* Mo2STe3 (P3m1): TM calculated energy gap between occupied and unoccupied states 0.000 eV
* trigonal Ba$_{2}$H$_{3}$Br (#164), O at the H position (O$_\text{H}$) (12-fold site), x_O = 3.7%: DD-RSH-CAM calculated largest spacing between adjacent energy levels near the Fermi level 3.111 eV, net spin magnetisation per cell 1 μ_B, largest on-site spin moment 0.091 μ_B
* tetragonal Ti$_{3}$InAl$_{2}$ (#123): GGA-PBEsol frequency of the lowest Γ-point optical mode (negative values denote imaginary frequencies) 97.23 cm^-1
* Be2Ru (P63/mmc), (10-10) surface, 11.2 Å film: r²SCAN+SOC work function Φ 4.61 eV
* tetragonal uranium oxytelluride (#129), Cl at the O position (Cl$_\text{O}$), 1/8 substitution: HSE net spin magnetisation per cell 17 μ_B, largest on-site spin moment 1.787 μ_B
* MnCoO4 (C2/m), sheet, 3 layers: r²SCAN+D3(BJ) electron affinity χ 7.73 eV
* Bi2Ti2O7 (C2/m), (110) surface, 16.7 Å film: SevenNet-0 (machine-learned potential) γ$_{surf}$ 0.43 J m⁻²
* orthorhombic BaPd$_{2}$Al$_{5}$ (#71), neutral H at an interstitial site (H$_\text{i}$), 32-atom cell, μ$_{i}$ = μ$_{i}$(pure element): SOGGA11 (remark: doubtful: it includes the strain energy of another functional's geometry) ΔE$_{f}$ -0.18 eV